Calculated properties

formula	symmetry	system	method	result
SnSi₆C	P4̄2m, tetragonal	under biaxial strain of +1.2% in the (001) plane	SCAN+rVV10	elastic strain energy 3.147 meV/atom; average in-plane stress (tensile positive) 2.167 GPa
Pd₃Pt₂	I4/mmm, tetragonal	under biaxial strain of +1% in the (110) plane	SevenNet-l3i5 (machine-learned potential)	elastic strain energy 1.380 meV/atom; average in-plane stress (tensile positive) 1.380 GPa
MgTiIrGa	F-43m	+2% uniaxial strain along [111]	DFT-PBEsol	elastic strain energy 4.463 meV/atom; uniaxial stress σ (positive in tension) 4.965 GPa
zincblende ZnS	F4̄3m, cubic	+3% uniaxial deformation along [110], cell otherwise fixed	Stillinger-Weber (force field)	elastic strain energy 5.688 meV/atom; uniaxial stress σ (positive in tension) 3.167 GPa
TaGaO₄	Cmmm, orthorhombic	+2% [010] uniaxial strain	MS2	elastic strain energy 2.945 meV/atom; uniaxial stress σ (positive in tension) 3.724 GPa
orthorhombic CdP₂	-	under biaxial strain of -1.2% in the (001) plane	PET-OMat-S (machine-learned potential)	elastic strain energy 2.025 meV/atom; average in-plane stress (tensile positive) -1.139 GPa
Pb₄GeSn₃	Amm2, orthorhombic	under biaxial strain of -2.4% in the (010) plane	PET-MAD-S 1.6 (machine-learned potential)	elastic strain energy 8.997 meV/atom; average in-plane stress (tensile positive) -1.650 GPa
Zn₄As₂IBr	I4̄, tetragonal	under biaxial strain of +1.6% in the (100) plane	DFT (LDA)	elastic strain energy 2.056 meV/atom; average in-plane stress (tensile positive) 0.809 GPa